Ge3Te2Se [P-3m1] / evGW0 / calculated band gap 0.40 eV
ZrHfPb2O6 [R3], (01-12) face / r2SCAN / surface energy 1.10 J/m2
scandium tantalate [C2/c] / r2SCAN / formation energy -3.44 eV/atom
Ca2ScTaO6 [P21/c] / r2SCAN / calculated band gap 4.34 eV
VLi7As4 [P42/nmc] / r2SCAN / density 3.10 g/cm³ / energy above competing phases -20 meV/atom / cohesive energy 3.04 eV/atom
Co2FeAl [Fm-3m] / r2SCAN / magnetic moment 1.25 μB/atom [observed: saturation moment per atom = 1.3 μB (Heusler)]
GaFe3Ge2 [P6/mmm] / r2SCAN / volume 14.5 Å³/atom
Hf4SiC2 [Cmcm], dilute limit of Li doping / r2SCAN / heat of solution of Li 1.28 eV / heat of solution of Li at saturation 1.28 eV / change of volume by one atom of Li 1.5 Å³